* MgZnO2 (space group Pmc21, orthorhombic), Zn-site Cr, chemically ordered alloy: DD-RSH-CAM (remark: this method missed its lab check) most positive thermodynamically stable charge state 2 e, lower limit of the stable charge states 0.00 e
* layer of SiO2 on top of Si3N4, added O atom (bonded to 2 Si at 1.61 to 1.62 Å with an angle of 121°; 2.9 Å into the amorphous Si3N4 from the interface) at interstitial O (charge 0; 2.9 Å into the amorphous Si3N4 from the interface) in a stack: r2SCAN ΔSCF on HSE06 geometries (remark: atoms' shifts narrowly missed their lab check; one small model of the interface; atoms move off their sites; includes this model's interface dipole) O 1s core-level shift with respect to the mean binding energy in the interior of a-SiO2 without the defect -0.65 eV
* zinc-blende gallium arsenide, Ga-site B adjacent to a vacancy on the Ga sublattice, charge 0, spin 3/2, about Cs symmetry, nucleus: As with 1 B at 2.13 Å and 2 Ga at 2.49 to 2.50 Å, with the most spin: hybrid DFT (HSE06) (remark: the ground state is unsure; the isotropic part lacks core polarization; in a test radical the isotropic part was over 25% off the all-electron value) A_iso(⁷⁵As) 84.5 MHz, ⁷⁵As anisotropic hyperfine constant b (A∥ = a + 2b) 63.4 MHz
* tungsten (space group Pm-3n, cubic), Re diffusing by the vacancy mechanism, on the W sublattice, in a pair with one W vacancy: DFT (r2SCAN) (remark: not checked against measurements) energy barrier for migration parallel to [100] 3.25 eV, upper bound on the 3D migration barrier 3.47 eV, highest transition-state energy among the impurity hops, referenced to the ground-state impurity–vacancy complex 3.25 eV, impurity–vacancy binding energy (positive if attractive) 0.10 eV
* amorphous In-Zn-O with In:Zn = 1:5, In atom (bonded to 4 O and 1 H; to 5 O without the defect; 1.89 Å from the defect) at an O vacancy with one H 2.6 Å away (charge +1; as H on metal; the missing O was bonded to 1 In and 3 Zn; the metals nearest to the vacant site are Zn at 2.4 Å, Zn at 2.6 Å, Zn at 2.7 Å, In at 2.9 Å and Zn at 3.1 Å): DFT (r2SCAN) (remark: such values missed their lab check, which had only other elements; a learned potential made the glass; includes a lasting rearrangement of the glass) ¹¹⁵In NMR quadrupolar coupling parameter C_Q 199 MHz, η_Q 0.52
* HfF4 + CH3CH(CH3)OH → Hf(CH3CH(CH3)O)F3 + HF (protonolysis, gas phase): r2SCAN-D4//ωB97X-D3(BJ) (remark: the same calculation in ωB97M-V missed its lab check on transition metals' reaction enthalpies) ΔH_r(T = 298 K) 31.5 kJ/mol
* the reaction SiH2I2* → SiHI2* + H* on Ni-terminated δ-Ni2Si(100) (axes b < a < c) precovered with 5.7 CO per nm², 1.05 nm² cell: optB88-vdW//rev-vdW-DF2 (remark: the same calculation in rev-vdW-DF2 missed its lab check on clean surfaces' barriers; the layer rearranges into a higher form than its reference, and a lower one may exist; it may split as it lands; no saddle was found on the path) maximum energy along the proposed reaction path, relative to the adsorbed reactant 0.00 eV
* In on Si's site near the interface of pseudomorphic Si0.75Ge0.25 on Si(001), 2.0 Å into Si from interface 1, 4-fold Si-coordinated site: hybrid DFT (HSE06) (remark: one site in one model; one charge is only metastable; this method missed its lab check) thermodynamic charge transition level ε(0/-1) referenced to the Si0.75Ge0.25 valence band maximum -0.08 eV, (0/-1) charge transition level below the CBM of Si0.75Ge0.25 0.99 eV, (0/-1) charge transition level above the Si VBM 0.18 eV, E_CBM(Si) − ε(0/-1) 0.95 eV